DFT results

formula  system  functional  remark  result
CH$_{3}$NCH$_{2}$* → CH$_{3}$NCH* + H* on the Si-terminated Mo$_{3}$Si(110) surface  -  rev-vdW-DF2  -  C–H distance in the transition state, breaking bond 1.58 Å; absolute value of the transition-state imaginary frequency, frozen slab 622 cm-1; total net Bader charge of the adsorbed species in the TS geometry -1.01 e; ZPE correction to the forward barrier -0.17 eV
Ga atom occupying an Ti site in amorphous Ti$_{42}$C$_{17}$N$_{41}$  mean over sites  r²SCAN  a learned potential made the glass  Bader effective charge of Ga, positive for electron loss 1.51 e; V$_{B}$(Ga) 9.2 Å^3; magnetic moment of Ga 0.0 μ_B; NN distance around Ga 1.91 Å
overall reaction NbI$_{5}$(g) + (13/2) Si$_{2}$H$_{6}$(g) = NbSi$_{2}$(s) + (5/4) SiI$_{4}$(g) + (39/4) SiH$_{4}$(g)  -  rev-vdW-DF2  this method missed its lab check, putting depositions too far uphill  ΔE$_{el}$ for the reaction -2.79 eV; free energy change of the reaction at 200 °C, 1 bar of each gas -4.35 eV; free energy change of the reaction at 300 °C, 1 bar of each gas -4.64 eV; free energy change of the reaction at 400 °C, 1 bar of each gas -4.90 eV
gas-phase reaction Ni(PF3)4 → Ni(PF3)3 + PF3  -  PBE0-D3(BJ)  -  Ni-P bond length to the leaving ligand in the reactant 2.074 Å; total Wiberg-Mayer bond order to the dissociating ligand 0.51; compliance-based force constant of the bond that breaks 203 N/m; Σq_Bader over the atoms of the leaving ligand, reactant state 0.02 e; D$_{e}$ (frozen fragment geometries) 189 kJ mol⁻¹
clean TiN(100)  (1-ethyl-1,4-cyclohexadiene)(ethylbenzene)ruthenium adsorbed on a full inhibitor layer of bis(dimethylamino)dimethylsilane (bound by SiMe2(NMe2)2 → SiC4H12N* + C2H6N*; 1.1 per nm²), 1.78 nm² cell, gas at 10 Pa  transition-state theory on rev-vdW-DF2//r2SCAN+rVV10  not checked against measurements; its electronic state is in doubt; with estimated vibrations  log10 of the equilibrium fractional coverage by the intact molecule at 250 °C, ignoring reactions -9.5
freestanding 4-cation-layer ($\bar{2}$01) slab cleaved from bulk C2/m β-Ga$_{2}$O$_{3}$  indexed on a 12.2 × 3.0 × 5.8 Å cell, bare  PBEsol on r2SCAN+rVV10 geometries  not checked against measurements; the film left that phase as it relaxed, and what it became depends on the search  slab energy in excess of the bulk crystal divided by the total area of both surfaces 0.929 J m-2; energy relative to the bulk β (C2/m) phase 325.0 meV per cation; unsigned vacuum potential jump ΔV$_{vac}$ between opposite faces 0.00 eV
an isolated pair of neutral Mg and Si atoms  lowest electronic state found, relative to the separate atoms  scalar-relativistic PBE0  not checked against measurements  interatomic potential at 0.35 Å 1109.7 eV; interatomic potential at 0.4 Å 810.3 eV; interatomic potential at 0.45 Å 618.5 eV; interatomic potential at 0.5 Å 490.0 eV; interatomic potential at 0.6 Å 288.0 eV; interatomic potential at 0.7 Å 168.9 eV
InGaZnO$_{4}$ with an amorphous structure  O atom (bonded to 1 In, 2 Ga and 1 Zn; 2.75 Å from the defect) at interstitial H (charge -1; as H on metal; nearest metals Ga at 1.6 Å, Ga at 2.6 Å, In at 2.7 Å, Zn at 2.9 Å and Ga at 3.0 Å)  LAK on r2SCAN geometries  such values missed their lab check; a learned potential made the glass; usually not the lowest form at this charge  NQCC C_Q for ¹⁷O 2.18 MHz